DFT results

Compound, Space group, System, Method, Result
Sr3(BO3)2, R-3c, "neutral boron vacancy (V_{B}), B-rich chemical potentials", r²SCAN, formation energy 9.7 eV
C in Al10Ga26N36, -, -, VASP (HSE06 on PBE+U geometries), level above the valence edge 1.162 eV; barrier to hole capture 0.276 eV; log10 of the hole capture coefficient -7.57 cm³/s; luminescence energy 2.24 eV